1. w-ZnO containing uncompensated V_O at 4.17% of the O sites, stress-free, Zn48O46 cell, uniform polarization reversal through the layered hexagonal structure: r2SCAN meta-GGA (remark: the same calculation in r2SCAN+rVV10 missed its lab check; real films switch at far lower fields) forward-switching intrinsic E_c, from the steepest gradient of the energy–polarization path 20.2 MV/cm, backward intrinsic coercive field (maximum-slope estimate from the switching path) 20.1 MV/cm
2. Ce-doped Pca21 ZrO2, 12.5% of cation sites, with (010)-layered dopants occupying adjacent cation planes in sequence, stress-free, Zr28Ce4O64 cell, uniform polarization reversal through the tetragonal structure: r2SCAN meta-GGA (remark: the same calculation in r2SCAN+rVV10 missed its lab check; real films switch at far lower fields) forward-switching intrinsic E_c, from the steepest gradient of the energy–polarization path 6.6 MV/cm, backward intrinsic coercive field (maximum-slope estimate from the switching path) 6.7 MV/cm
3. polar orthorhombic (Pca21) ZrO2 with Mg on 3.12% of the cation sites and compensating vacancies on 1.56% of the O sites, (111) film at -1% biaxial strain, one quasi-random Zr31MgO63 cell, uniform polarization reversal with the polar and spacer layers swapping roles: DFT-LDA (remark: the same calculation in r2SCAN+rVV10 missed its lab check; real films switch at far lower fields) forward-switching intrinsic E_c, from the steepest gradient of the energy–polarization path 9.5 MV/cm, backward intrinsic coercive field (maximum-slope estimate from the switching path) 7.6 MV/cm
4. wurtzite AlN doped with 8.33% Ga on the cation sites, stress-free, one quasi-random Al44Ga4N48 cell, uniform polarization reversal through the layered hexagonal structure: DFT-LDA (remark: the same calculation in r2SCAN+rVV10 missed its lab check; real films switch at far lower fields) forward-switching intrinsic E_c, from the steepest gradient of the energy–polarization path 30.9 MV/cm, backward intrinsic coercive field (maximum-slope estimate from the switching path) 30.9 MV/cm
5. polar orthorhombic (Pca21) Hf0.5Zr0.5O2 with uncompensated vacancies on 1.56% of the O sites, (001) film at -2% biaxial strain, one quasi-random Hf16Zr16O63 cell, uniform polarization reversal with the polar and spacer layers swapping roles: r2SCAN+rVV10 (remark: this method missed its lab check; real films switch at far lower fields) forward-switching intrinsic E_c, from the steepest gradient of the energy–polarization path 15.1 MV/cm, backward intrinsic coercive field (maximum-slope estimate from the switching path) 13.3 MV/cm
6. polar orthorhombic (Pca21) HfO2 with Al on 6.25% of the cation sites and compensating vacancies on 1.56% of the O sites, (111) film at -2% biaxial strain, one quasi-random Hf30Al2O63 cell, uniform polarization reversal through the tetragonal structure: r2SCAN+rVV10 (remark: this method missed its lab check; the polar phase is strongly distorted; the tetragonal structure is distorted; real films switch at far lower fields) forward-switching intrinsic E_c, from the steepest gradient of the energy–polarization path 20.7 MV/cm, backward intrinsic coercive field (maximum-slope estimate from the switching path) 7.6 MV/cm
7. polar orthorhombic (Pca21) HfO2 with Ba on 3.12% of the cation sites and compensating vacancies on 1.56% of the O sites, (001) film at -2% biaxial strain, one quasi-random Hf31BaO63 cell, uniform polarization reversal with the polar and spacer layers swapping roles: r2SCAN+rVV10 (remark: this method missed its lab check; real films switch at far lower fields) forward-switching intrinsic E_c, from the steepest gradient of the energy–polarization path 17.9 MV/cm, backward intrinsic coercive field (maximum-slope estimate from the switching path) 15.3 MV/cm
8. polar orthorhombic (Pca21) HfO2 with Ca on 3.12% of the cation sites and compensating vacancies on 1.56% of the O sites, (001) film at -2% biaxial strain, one quasi-random Hf31CaO63 cell, uniform polarization reversal with the polar and spacer layers swapping roles: r2SCAN meta-GGA (remark: the same calculation in r2SCAN+rVV10 missed its lab check; real films switch at far lower fields) forward-switching intrinsic E_c, from the steepest gradient of the energy–polarization path 15.6 MV/cm, backward intrinsic coercive field (maximum-slope estimate from the switching path) 15.0 MV/cm
9. polar orthorhombic (Pca21) HfO2 with Pb on 3.12% of the cation sites and compensating vacancies on 1.56% of the O sites, stress-free, one quasi-random Hf31PbO63 cell, uniform polarization reversal through the tetragonal structure: GGA-PBEsol (remark: the same calculation in r2SCAN+rVV10 missed its lab check; the tetragonal structure is no minimum here, so the path may pass by others; real films switch at far lower fields) forward-switching intrinsic E_c, from the steepest gradient of the energy–polarization path 16.1 MV/cm, backward intrinsic coercive field (maximum-slope estimate from the switching path) 10.8 MV/cm
10. ZrO2 (polar orthorhombic, No. 29) doped with Ga on 3.12% of cation sites and F on 1.56% of anion sites, stress-free, one quasi-random Zr31GaO63F cell, uniform polarization reversal through the tetragonal structure: r2SCAN meta-GGA (remark: the same calculation in r2SCAN+rVV10 missed its lab check; real films switch at far lower fields) forward-switching intrinsic E_c, from the steepest gradient of the energy–polarization path 8.7 MV/cm, backward intrinsic coercive field (maximum-slope estimate from the switching path) 6.8 MV/cm
11. wurtzite Al0.75Sc0.25N doped with 8.33% Ga on the cation sites, (0001) film at -3% biaxial strain, one quasi-random Al32Sc12Ga4N48 cell, uniform polarization reversal through the layered hexagonal structure: DFT-LDA (remark: the same calculation in r2SCAN+rVV10 missed its lab check; real films switch at far lower fields) forward-switching intrinsic E_c, from the steepest gradient of the energy–polarization path 40.0 MV/cm, backward intrinsic coercive field (maximum-slope estimate from the switching path) 39.9 MV/cm
12. polar orthorhombic (Pca21) ZrO2 with Gd on 6.25% of the cation sites and compensating vacancies on 1.56% of the O sites, stress-free, one quasi-random Zr30Gd2O63 cell, uniform polarization reversal with the polar and spacer layers swapping roles: GGA-PBEsol (remark: the same calculation in r2SCAN+rVV10 missed its lab check; real films switch at far lower fields) forward-switching intrinsic E_c, from the steepest gradient of the energy–polarization path 4.9 MV/cm, backward intrinsic coercive field (maximum-slope estimate from the switching path) 4.9 MV/cm
13. Zr-doped Pca21 HfO2, 75% of cation sites, with (010)-layered dopants occupying adjacent cation planes in sequence, stress-free, Zr24Hf8O64 cell, uniform polarization reversal through the tetragonal structure: GGA-PBEsol (remark: the same calculation in r2SCAN+rVV10 missed its lab check; real films switch at far lower fields) forward-switching intrinsic E_c, from the steepest gradient of the energy–polarization path 12.5 MV/cm, backward intrinsic coercive field (maximum-slope estimate from the switching path) 12.5 MV/cm
14. polar orthorhombic Hf0.5Zr0.5O2 whose cation sites are 3.12% Y and 3.12% Ga, with 1.56% of the O sites vacant to compensate, stress-free, one quasi-random Hf15Zr15YGaO63 cell, uniform polarization reversal with oxygen crossing the cation planes, through Pbcm: r2SCAN+rVV10 (remark: this method missed its lab check; real films switch at far lower fields) forward-switching intrinsic E_c, from the steepest gradient of the energy–polarization path 15.1 MV/cm, backward intrinsic coercive field (maximum-slope estimate from the switching path) 14.6 MV/cm
15. polar orthorhombic (Pca21) Hf0.5Zr0.5O2 with Ga on 6.25% of the cation sites and compensating vacancies on 1.56% of the O sites, stress-free, one quasi-random Hf15Zr15Ga2O63 cell, uniform polarization reversal through the tetragonal structure: GGA-PBEsol (remark: the same calculation in r2SCAN+rVV10 missed its lab check; the tetragonal structure is distorted; real films switch at far lower fields) forward-switching intrinsic E_c, from the steepest gradient of the energy–polarization path 8.4 MV/cm, backward intrinsic coercive field (maximum-slope estimate from the switching path) 5.1 MV/cm
16. polar Pca2₁ orthorhombic ZrO2, (001) film at -3% biaxial strain, uniform polarization reversal with the polar and spacer layers swapping roles: DFT-LDA (remark: the same calculation in r2SCAN+rVV10 missed its lab check; real films switch at far lower fields) forward-switching intrinsic E_c, from the steepest gradient of the energy–polarization path 12.4 MV/cm, backward intrinsic coercive field (maximum-slope estimate from the switching path) 12.5 MV/cm
17. wurtzite Al0.75Sc0.25N doped with 8.33% Gd on the cation sites, stress-free, one quasi-random Al32Sc12Gd4N48 cell, uniform polarization reversal through the layered hexagonal structure: GGA-PBEsol (remark: the same calculation in r2SCAN+rVV10 missed its lab check; real films switch at far lower fields) forward-switching intrinsic E_c, from the steepest gradient of the energy–polarization path 13.9 MV/cm, backward intrinsic coercive field (maximum-slope estimate from the switching path) 13.0 MV/cm
18. polar orthorhombic (Pca21) ZrO2 with Ca on 3.12% of the cation sites and compensating vacancies on 1.56% of the O sites, (001) film at 0% biaxial strain, one quasi-random Zr31CaO63 cell, uniform polarization reversal with oxygen crossing the cation planes, through Pbcm: DFT-LDA (remark: the same calculation in r2SCAN+rVV10 missed its lab check; real films switch at far lower fields) forward-switching intrinsic E_c, from the steepest gradient of the energy–polarization path 15.6 MV/cm, backward intrinsic coercive field (maximum-slope estimate from the switching path) 15.6 MV/cm
19. polar orthorhombic (Pca21) ZrO2 with Al on 6.25% of the cation sites and compensating vacancies on 1.56% of the O sites, (001) film at -2% biaxial strain, one quasi-random Zr30Al2O63 cell, uniform polarization reversal with oxygen crossing the cation planes, through Pbcm: GGA-PBEsol (remark: the same calculation in r2SCAN+rVV10 missed its lab check; real films switch at far lower fields) forward-switching intrinsic E_c, from the steepest gradient of the energy–polarization path 15.2 MV/cm, backward intrinsic coercive field (maximum-slope estimate from the switching path) 11.9 MV/cm
20. polar orthorhombic (Pca21) ZrO2 with Al on 6.25% of the cation sites and Ta on 6.25% of the cation sites, stress-free, one quasi-random Zr28Al2Ta2O64 cell, uniform polarization reversal through the tetragonal structure: r2SCAN meta-GGA (remark: the same calculation in r2SCAN+rVV10 missed its lab check; real films switch at far lower fields) forward-switching intrinsic E_c, from the steepest gradient of the energy–polarization path 7.0 MV/cm, backward intrinsic coercive field (maximum-slope estimate from the switching path) 7.5 MV/cm
21. wurtzite ZnO doped with 16.7% Sr on the cation sites, stress-free, one quasi-random Zn40Sr8O48 cell, uniform polarization reversal through the layered hexagonal structure: r2SCAN+rVV10 (remark: this method missed its lab check; real films switch at far lower fields) forward-switching intrinsic E_c, from the steepest gradient of the energy–polarization path 18.7 MV/cm, backward intrinsic coercive field (maximum-slope estimate from the switching path) 17.0 MV/cm
22. polar orthorhombic (Pca21) HfO2 with Mg on 3.12% of the cation sites and compensating vacancies on 1.56% of the O sites, stress-free, one quasi-random Hf31MgO63 cell, uniform polarization reversal through the tetragonal structure: DFT-LDA (remark: the same calculation in r2SCAN+rVV10 missed its lab check; real films switch at far lower fields) forward-switching intrinsic E_c, from the steepest gradient of the energy–polarization path 15.4 MV/cm, backward intrinsic coercive field (maximum-slope estimate from the switching path) 13.8 MV/cm
23. wurtzite GaN doped with 4.17% B on the cation sites, (0001) film at -2% biaxial strain, one quasi-random Ga46B2N48 cell, uniform polarization reversal through the layered hexagonal structure: DFT-LDA (remark: the same calculation in r2SCAN+rVV10 missed its lab check; real films switch at far lower fields) forward-switching intrinsic E_c, from the steepest gradient of the energy–polarization path 51.6 MV/cm, backward intrinsic coercive field (maximum-slope estimate from the switching path) 51.7 MV/cm
24. HfO2 (polar orthorhombic, No. 29) doped with Ta on 6.25% of cation sites and N on 3.12% of anion sites, stress-free, one quasi-random Hf30Ta2O62N2 cell, uniform polarization reversal with oxygen crossing the cation planes, through Pbcm: GGA-PBEsol (remark: the same calculation in r2SCAN+rVV10 missed its lab check; real films switch at far lower fields) forward-switching intrinsic E_c, from the steepest gradient of the energy–polarization path 18.2 MV/cm, backward intrinsic coercive field (maximum-slope estimate from the switching path) 18.2 MV/cm